- AlCl₄* → AlCl₃* + Cl* on the Al-terminated RuAl(100) surface: RPBE//rev-vdW-DF2 (remark: this method puts whole depositions too far uphill) Δ<sub>r</sub>E for separately adsorbed species -0.18 eV
- bare Co(0001), reaction WCl5 → WCl4* + Cl*, 0.84 nm² cell: RPBE//r2SCAN+rVV10 (remark: not checked against measurements; its electronic state is in doubt) ΔE, separated reactants → adsorbed products, annealed surface -1.85 eV